crystal, symmetry, functional, remark, heat of formation [eV atom⁻¹]
La4CSe3, P2/c, MS-PBEl, doubtful: it includes the strain energy of another functional's geometry, -1.58
double perovskite LiLa2ReO6, -, PBEsol, -, -2.67